gaseous BaCl, name: barium monochloride
functional: ωB97M-V//ωB97X-D3(BJ)
Ba 6s share of the orbital emptied by vertical ionization: 88 %
share of the orbital emptied by vertical ionization that lies outside the free atoms' occupied shells: 11 %
root-mean-square radius of the orbital emptied by vertical ionization: 2.7 Å

gaseous BaF, name: barium monofluoride
functional: ωB97M-V//ωB97X-D3(BJ)
Ba 6s share of the orbital emptied by vertical ionization: 88 %
share of the orbital emptied by vertical ionization that lies outside the free atoms' occupied shells: 11 %
root-mean-square radius of the orbital emptied by vertical ionization: 2.7 Å